First-principles data

At the bond-order (force field) level, Cd2SeTe in P3m1, no. 156 (+1.5% biaxial strain in the (0001) plane) (remark: without LO-TO splitting) shows a highest optical phonon frequency at Γ of 211 cm⁻¹.